Relaxed structures from a DFT study of In on P's site at the In core of the 30° Shockley partial in InP (F-43m)

They can include metastable forms and reference structures, such as a clean host or a free molecule. Learned potentials proposed many of the starting structures, and made any amorphous part.

The defect in the dipole's cell (In289P287, charge +2), relaxed in r2SCAN:
576
Lattice="22.3452 -20.4671 0.9988 21.172 20.4671 -0.9253 0 0 16.707" pbc="T T T"
P 13.023 9.767 -0.37
In 27.543 7.22 -0.27
P 27.512 9.772 -0.261
In 15.453 10.618 -0.256
In 29.909 10.635 -0.345
P 17.893 6.388 -0.226
P 25.138 6.374 -0.207
In 20.311 7.228 -0.196
P 20.285 9.783 -0.2
In 22.699 10.63 -0.202
P 15.485 13.182 -0.212
P 22.702 13.185 -0.152
In 25.109 14.037 -0.194
In 17.915 14.038 -0.146
P 25.134 16.591 -0.106
In 15.852 0.44 0.027
P 18.015 16.592 -0.018
In 20.432 17.472 -0.025
P 13.519 -0.484 0.137
In 27.969 -2.998 0.228
In 13.542 -3.039 0.291
P 30.519 -7.253 0.413
In 11.175 -6.573 0.484
P 11.223 -4.058 0.495
P 33.047 -3.795 0.506
P 8.737 -7.292 0.621
In 32.929 -6.382 0.554
In 6.351 -3.011 0.744
In 35.504 -2.893 0.932
P 6.4 -0.447 0.878
In 4.07 0.467 1.002
P 42.997 -0.439 1.12
In 40.615 0.436 1.202
P 35.657 -0.365 1.284
P 4.412 3.002 1.252
In 6.863 3.827 1.311
P 6.923 6.385 1.425
In 35.935 3.914 1.537
P 9.979 -0.644 1.633
P 35.97 6.455 1.563
In 9.361 7.191 1.624
P 11.892 2.917 1.719
P 33.533 3.126 1.673
In 31.153 7.265 1.682
P 31.133 9.811 1.72
In 11.797 10.65 1.691
In 14.302 3.817 1.845
In 28.828 3.807 1.845
P 14.248 6.376 1.774
P 28.767 6.367 1.798
P 16.66 9.781 1.843
In 26.309 10.631 1.831
P 31.298 -0.47 1.944
P 19.174 2.977 1.945
P 26.426 2.964 1.924
P 21.52 6.379 1.898
In 16.672 7.222 1.857
In 23.93 7.227 1.881
P 23.903 9.781 1.882
In 19.082 10.628 1.893
P 19.101 13.185 1.946
P 26.306 13.184 1.879
In 26.555 0.415 2.039
In 21.584 3.825 1.952
In 21.517 14.042 1.95
In 23.996 17.467 2.017
P 24.161 -0.444 2.082
In 12.245 0.405 2.142
In 19.331 0.428 2.119
P 21.588 16.598 2.059
P 21.917 -3.839 2.25
P 16.935 -0.428 2.178
P 19.544 -17.473 2.309
In 21.952 -16.614 2.26
P 22.01 -14.057 2.34
In 24.425 -13.212 2.346
In 21.983 -6.393 2.337
P 29.229 -3.846 2.339
In 17.088 -2.982 2.292
In 24.324 -2.992 2.254
In 33.534 0.669 2.328
In 17.205 -13.184 2.403
P 24.442 -10.652 2.374
P 17.2 -10.634 2.428
In 19.607 -9.791 2.378
In 26.86 -9.814 2.422
P 26.847 -7.253 2.385
P 19.576 -7.237 2.356
In 14.746 -6.408 2.447
P 14.699 -3.852 2.406
In 29.261 -6.404 2.478
In 9.963 -3.108 2.479
In 31.64 -2.954 2.477
P 31.73 -10.696 2.572
In 12.373 -9.826 2.563
P 12.353 -7.277 2.608
P 34.18 -7.238 2.641
In 7.536 -6.443 2.719
P 7.562 -3.891 2.781
In 7.832 0.424 2.807
In 36.615 -6.404 2.859
P 36.69 -3.846 2.99
In 39.14 -3 3.059
P 2.993 -0.441 3.113
In 0.611 0.439 3.181
P 39.386 -0.452 3.256
In 37 0.386 3.372
P 8.139 2.926 3.382
P 37.107 2.967 3.577
In 10.595 3.716 3.749
P 10.587 6.303 3.732
In 34.774 7.279 3.667
In 32.38 3.99 3.788
P 32.347 6.513 3.784
In 13.002 7.204 3.843
P 13.011 9.782 3.794
In 29.932 10.643 3.824
P 30.034 2.971 3.926
In 27.553 7.243 3.881
P 27.525 9.794 3.904
In 15.437 10.632 3.919
P 15.524 2.968 3.97
P 22.807 2.973 4.042
In 17.949 3.816 4.022
In 25.206 3.827 4.004
P 17.887 6.374 3.957
P 25.151 6.381 3.959
In 20.308 7.221 3.985
P 20.29 9.778 3.98
In 22.704 10.632 3.978
P 15.461 13.197 3.959
P 22.719 13.19 4.027
In 17.891 14.041 4.033
In 25.129 14.049 3.985
In 30.106 0.398 4.05
P 25.2 16.61 4.076
In 20.38 17.466 4.149
P 20.566 -0.438 4.19
P 27.721 -0.449 4.155
In 15.655 0.422 4.233
In 22.952 0.424 4.158
P 17.957 16.598 4.153
P 23.141 -17.471 4.346
In 25.561 -16.613 4.349
In 20.696 -2.989 4.328
In 18.33 -16.62 4.405
P 25.631 -14.056 4.439
In 20.8 -13.207 4.433
P 23.196 -7.246 4.432
In 18.369 -6.395 4.447
P 18.302 -3.842 4.371
P 25.544 -3.849 4.358
In 27.953 -2.989 4.389
P 13.218 -0.439 4.368
P 18.392 -14.061 4.477
In 28.054 -13.216 4.505
P 28.089 -10.651 4.519
P 20.809 -10.649 4.464
In 15.999 -9.796 4.527
In 23.221 -9.804 4.458
P 15.969 -7.247 4.519
In 25.608 -6.404 4.457
In 13.472 -2.99 4.475
P 13.599 -10.65 4.623
In 30.512 -9.806 4.634
P 30.532 -7.228 4.571
P 33.006 -3.736 4.564
In 11.113 -6.364 4.67
In 32.949 -6.321 4.685
P 11.057 -3.773 4.689
P 8.736 -7.271 4.795
In 6.443 -3.004 4.914
P 6.75 -0.444 5.002
In 35.472 -2.96 5.069
In 4.309 0.425 5.145
In 33.585 0.66 5.125
P 42.896 -0.442 5.303
In 40.511 0.432 5.388
P 4.453 2.981 5.418
P 35.831 -0.46 5.492
In 6.89 3.812 5.467
P 6.935 6.377 5.587
In 35.956 3.903 5.676
P 35.978 6.447 5.74
P 33.567 3.105 5.849
In 9.365 7.197 5.787
In 11.788 10.676 5.849
P 11.842 2.885 5.927
In 31.146 7.288 5.897
P 31.132 9.83 5.911
In 14.273 3.792 6.033
In 28.787 3.879 5.964
P 14.233 6.36 5.951
P 28.749 6.423 5.97
In 16.66 7.217 6.032
P 16.652 9.781 6.014
In 26.314 10.617 6.008
P 31.439 -0.367 6.126
P 19.188 2.975 6.119
P 26.407 2.981 6.096
In 21.598 3.821 6.128
P 21.529 6.375 6.073
In 23.94 7.22 6.053
P 23.906 9.773 6.058
In 19.077 10.626 6.066
P 19.096 13.185 6.114
P 26.303 13.169 6.061
In 21.514 14.043 6.12
In 26.496 0.431 6.214
P 21.578 16.601 6.216
In 23.991 17.477 6.17
P 16.963 -0.438 6.276
P 24.119 -0.443 6.268
In 19.355 0.425 6.257
In 21.932 -16.614 6.437
P 21.89 -3.844 6.431
In 24.286 -2.991 6.413
P 19.521 -17.478 6.483
P 22.002 -14.057 6.516
In 24.415 -13.202 6.522
P 24.441 -10.644 6.549
P 19.571 -7.24 6.541
In 21.978 -6.398 6.516
P 14.706 -3.858 6.534
P 29.236 -3.812 6.493
In 17.095 -2.989 6.451
In 31.649 -2.887 6.538
In 17.209 -13.186 6.576
P 17.199 -10.635 6.612
In 19.606 -9.794 6.557
In 26.86 -9.803 6.595
P 26.851 -7.24 6.555
In 14.755 -6.412 6.606
In 29.264 -6.374 6.617
In 12.102 0.398 6.564
P 31.729 -10.69 6.737
In 12.374 -9.821 6.703
P 12.358 -7.275 6.699
P 34.159 -7.212 6.805
In 7.532 -6.459 6.905
In 9.93 -3.107 6.919
In 36.598 -6.401 7.042
P 7.533 -3.912 7.003
P 36.646 -3.845 7.176
In 39.093 -2.99 7.239
P 3.017 -0.429 7.196
In 7.688 0.443 7.235
In 0.624 0.436 7.287
P 39.32 -0.439 7.475
In 36.936 0.465 7.595
P 8.095 2.964 7.584
P 9.936 -0.633 7.744
P 37.104 3.013 7.758
In 34.763 7.29 7.836
In 10.563 3.739 7.945
P 10.578 6.323 7.909
P 13.015 9.792 7.947
In 32.375 3.884 7.951
P 32.363 6.439 7.961
In 12.998 7.209 8.015
In 29.91 10.639 8.008
In 30.079 0.574 8.064
P 15.555 2.976 8.14
P 29.968 3.092 8.067
P 17.898 6.388 8.127
P 25.141 6.376 8.146
In 27.544 7.226 8.082
P 27.514 9.778 8.093
In 15.445 10.64 8.097
P 15.459 13.206 8.139
P 22.806 2.968 8.229
In 17.967 3.835 8.191
In 25.207 3.824 8.19
In 20.317 7.226 8.158
P 20.289 9.781 8.154
In 22.704 10.626 8.151
P 22.705 13.182 8.2
In 17.895 14.046 8.202
In 25.112 14.032 8.159
P 25.137 16.586 8.248
P 27.738 -0.417 8.281
P 17.958 16.603 8.312
In 20.392 17.472 8.319
P 20.526 -0.433 8.382
In 15.857 0.441 8.383
In 22.925 0.416 8.355
P 23.147 -17.475 8.507
In 25.569 -16.617 8.504
P 25.505 -3.845 8.513
In 20.689 -2.984 8.516
In 27.891 -2.964 8.49
P 13.522 -0.481 8.492
In 18.339 -16.613 8.586
P 25.633 -14.059 8.602
In 20.801 -13.206 8.612
P 20.812 -10.649 8.64
In 23.222 -9.803 8.634
P 23.199 -7.247 8.608
In 18.357 -6.39 8.627
In 25.609 -6.399 8.624
P 18.286 -3.834 8.557
In 13.547 -3.037 8.647
P 18.393 -14.057 8.654
In 28.059 -13.229 8.668
P 28.086 -10.66 8.69
In 15.984 -9.793 8.705
P 15.951 -7.238 8.701
P 30.513 -7.237 8.723
P 32.941 -3.705 8.684
P 13.573 -10.626 8.799
In 30.509 -9.817 8.799
In 11.177 -6.57 8.84
In 32.896 -6.28 8.818
P 11.228 -4.055 8.851
P 8.739 -7.288 8.975
In 6.353 -3.011 9.096
In 35.403 -2.936 9.241
P 6.401 -0.447 9.23
In 4.07 0.467 9.354
P 42.975 -0.439 9.463
In 40.588 0.43 9.529
P 35.662 -0.407 9.641
P 4.414 3.003 9.605
In 6.865 3.828 9.663
P 6.924 6.389 9.776
In 35.934 3.894 9.863
P 35.966 6.438 9.906
P 9.98 -0.642 9.987
In 9.362 7.195 9.972
In 31.147 7.288 10.043
In 11.804 10.646 10.011
P 11.894 2.921 10.072
P 33.538 3.069 10.054
P 14.248 6.383 10.118
P 31.132 9.829 10.081
P 31.158 -0.303 10.156
In 14.303 3.822 10.196
In 28.801 3.849 10.207
P 28.758 6.401 10.168
In 16.674 7.225 10.205
In 23.935 7.224 10.237
P 16.66 9.786 10.187
P 23.906 9.778 10.237
In 19.084 10.633 10.242
In 26.313 10.626 10.19
P 26.308 13.18 10.233
P 19.18 2.976 10.3
P 26.415 2.976 10.286
In 21.591 3.823 10.308
P 21.524 6.377 10.253
P 19.098 13.192 10.288
In 21.517 14.044 10.297
P 24.162 -0.441 10.443
In 26.551 0.426 10.378
P 21.574 16.601 10.396
In 23.987 17.468 10.361
In 31.39 -2.806 10.492
P 16.941 -0.428 10.534
In 12.247 0.407 10.496
In 19.338 0.427 10.477
In 21.948 -16.617 10.607
P 21.916 -3.839 10.611
P 29.09 -3.84 10.609
In 17.095 -2.981 10.65
In 24.322 -2.989 10.61
In 33.489 0.561 10.565
P 19.541 -17.48 10.652
P 22.006 -14.06 10.692
In 24.421 -13.215 10.696
P 24.436 -10.654 10.725
In 19.605 -9.794 10.73
P 26.836 -7.253 10.732
P 19.577 -7.239 10.711
In 21.985 -6.393 10.69
In 17.201 -13.192 10.75
P 17.198 -10.64 10.78
In 26.851 -9.815 10.762
In 14.749 -6.405 10.802
In 29.244 -6.391 10.753
P 14.705 -3.849 10.762
In 9.965 -3.107 10.833
P 31.727 -10.683 10.915
In 12.375 -9.82 10.92
P 34.178 -7.188 10.932
P 12.356 -7.272 10.965
In 7.536 -6.441 11.072
P 7.563 -3.889 11.134
In 36.631 -6.366 11.229
In 7.832 0.424 11.159
P 36.613 -3.81 11.366
In 39.097 -2.999 11.404
P 2.984 -0.44 11.46
In 0.6 0.438 11.523
P 39.396 -0.454 11.605
In 37.031 0.42 11.692
P 8.139 2.927 11.734
P 37.125 2.987 11.908
In 34.779 7.269 12.014
In 10.594 3.718 12.1
In 32.367 3.991 12.118
P 10.587 6.308 12.082
P 32.349 6.509 12.135
P 13.011 9.789 12.131
In 13.004 7.202 12.188
In 29.927 10.652 12.183
P 15.524 2.969 12.32
P 30.022 2.995 12.288
P 17.888 6.374 12.305
P 25.149 6.381 12.323
In 20.308 7.222 12.336
In 27.551 7.241 12.261
P 20.29 9.78 12.329
P 27.524 9.793 12.271
In 15.445 10.625 12.268
In 22.705 10.633 12.329
P 15.478 13.194 12.304
In 25.129 14.05 12.336
In 30.09 0.433 12.356
P 22.808 2.972 12.404
In 17.95 3.816 12.373
In 25.205 3.828 12.369
P 22.719 13.192 12.375
In 17.909 14.049 12.383
P 25.196 16.612 12.421
P 27.724 -0.435 12.515
In 22.961 0.423 12.523
P 17.953 16.607 12.49
In 20.382 17.469 12.491
P 20.573 -0.438 12.55
In 15.655 0.423 12.585
P 23.137 -17.472 12.696
In 18.348 -16.609 12.749
In 25.557 -16.617 12.7
P 18.31 -3.842 12.731
P 25.559 -3.842 12.724
In 20.706 -2.989 12.692
In 27.965 -2.969 12.723
In 32.979 -2.472 12.711
P 13.219 -0.438 12.721
P 18.394 -14.053 12.827
P 25.626 -14.059 12.79
In 20.803 -13.202 12.786
P 20.811 -10.644 12.817
In 23.223 -9.799 12.811
P 23.203 -7.241 12.787
In 18.371 -6.396 12.802
In 25.616 -6.399 12.81
In 13.472 -2.99 12.828
In 28.05 -13.229 12.857
P 28.065 -10.66 12.871
In 16 -9.8 12.88
P 15.971 -7.25 12.873
P 30.46 -7.24 12.916
P 13.601 -10.659 12.975
In 30.487 -9.857 12.984
In 11.113 -6.363 13.026
P 11.057 -3.772 13.044
In 32.941 -6.858 13.074
P 8.733 -7.263 13.152
In 6.439 -3.003 13.264
P 6.746 -0.443 13.353
In 4.304 0.425 13.494
In 33.672 0.592 13.51
In 35.62 -2.886 13.599
P 42.899 -0.44 13.654
In 40.519 0.443 13.741
P 4.45 2.981 13.771
In 6.888 3.808 13.82
P 35.979 -0.357 13.892
P 6.933 6.374 13.941
In 35.969 3.878 14.019
P 33.565 3.057 14.146
P 35.973 6.426 14.09
In 9.365 7.187 14.143
In 31.141 7.287 14.244
In 11.815 10.597 14.233
P 11.84 2.884 14.279
P 14.231 6.358 14.3
P 28.755 6.389 14.342
P 31.129 9.828 14.262
P 31.485 -0.46 14.441
In 14.271 3.79 14.383
In 28.797 3.836 14.361
P 21.524 6.377 14.428
In 16.66 7.21 14.381
In 23.933 7.223 14.411
P 16.655 9.774 14.362
P 23.902 9.777 14.413
In 19.079 10.625 14.415
In 26.309 10.621 14.367
P 26.299 13.174 14.416
P 19.184 2.975 14.473
P 26.408 2.973 14.463
In 21.593 3.823 14.484
P 19.104 13.185 14.464
In 21.521 14.046 14.471
In 23.994 17.479 14.518
P 16.962 -0.438 14.629
P 24.138 -0.445 14.635
In 19.352 0.426 14.61
In 26.518 0.425 14.591
P 21.583 16.604 14.56
P 19.522 -17.468 14.835
In 21.935 -16.611 14.789
P 21.914 -3.841 14.795
In 17.093 -2.99 14.805
In 24.318 -2.993 14.79
P 22.004 -14.053 14.869
In 17.205 -13.193 14.93
In 24.417 -13.201 14.877
P 24.442 -10.642 14.903
In 19.605 -9.795 14.911
P 19.574 -7.239 14.895
P 26.857 -7.239 14.913
In 21.982 -6.396 14.872
P 14.704 -3.861 14.887
P 29.271 -3.836 14.851
In 12.1 0.397 14.916
P 17.198 -10.641 14.965
In 26.86 -9.806 14.959
In 14.753 -6.415 14.958
In 29.274 -6.407 15.033
P 31.728 -10.694 15.094
In 12.374 -9.829 15.055
P 12.357 -7.282 15.052
P 34.204 -7.257 15.219
In 7.528 -6.456 15.261
In 9.926 -3.107 15.272
In 31.585 -2.883 15.35
In 36.661 -6.41 15.397
P 7.528 -3.909 15.355
P 3.018 -0.427 15.549
P 36.758 -3.859 15.614
In 39.185 -2.977 15.624
In 0.627 0.44 15.642
In 7.684 0.441 15.587
P 39.369 -0.428 15.849
P 8.092 2.961 15.938
In 37.017 0.535 16.019
P 9.933 -0.634 16.097
P 37.12 3.07 16.132
In 34.763 7.274 16.189
In 10.561 3.734 16.298
In 32.381 3.861 16.274
P 10.576 6.317 16.265
P 32.361 6.416 16.29
P 30.013 2.955 16.429
In 13.002 7.189 16.375
P 15.55 2.975 16.492
In 17.962 3.835 16.544
In 30.148 0.41 16.564
P 22.802 2.968 16.583
In 25.203 3.823 16.551
P 27.764 -0.461 16.656
P 20.524 -0.433 16.734
In 22.923 0.417 16.708
P 23.145 -17.472 16.862
In 18.36 -16.59 16.946
In 25.568 -16.618 16.858
P 25.562 -3.851 16.887
P 18.285 -3.835 16.908
In 20.687 -2.984 16.867
P 25.633 -14.059 16.957
P 18.402 -14.039 17.011
In 20.81 -13.196 16.967
In 28.059 -13.234 17.026
P 28.086 -10.664 17.049
P 20.817 -10.641 16.995
In 23.228 -9.799 16.992
P 23.206 -7.243 16.963
In 18.354 -6.391 16.98
In 25.618 -6.406 16.993
In 15.981 -9.798 17.058
P 15.949 -7.242 17.053
P 13.571 -10.639 17.15
In 30.511 -9.836 17.172
